{"compound": "Na₄MnPu₃Se₈", "space_group": "R3̄m", "method": "r2SCAN+rVV10", "formation energy per atom [eV/atom]": -1.57}
{"compound": "Y4GeSi3", "space_group": "Pmm2", "method": "r2SCAN", "formation energy per atom [eV/atom]": -0.91}
{"compound": "Rb₃Na₃ZnF₈", "space_group": "R3̄m", "method": "r2SCAN", "formation energy per atom [eV/atom]": -2.82}
{"compound": "Sr2Pd4AuBi3", "space_group": "P-4m2", "method": "r2SCAN+rVV10", "formation energy per atom [eV/atom]": -0.59}